Q: What does AMSET without the carriers' screening of phonons (r2SCAN's bands fitted to HSE06's, with spin-orbit coupling) give for CsPbAs (P63mc)?
A: The mobility with 10¹⁹ holes per cm³ at 600 K by AMSET is 48 cm²/(V s).

Q: What does AMSET without the carriers' screening of phonons (r2SCAN's bands fitted to HSE06's, with spin-orbit coupling) give for monoclinic ordered BeSiAs1.5P0.5 (C2, no. 5)?
A: The mobility with 10¹⁹ holes per cm³ at 600 K by AMSET is 80 cm²/(V s).